Nb5N6 (P63/mcm) (face: (0 0 1), rich: N) was studied in DFT-r2SCAN, where its surface energy of the lowest termination of (001) at the N-rich limit equals 1.89 J/m².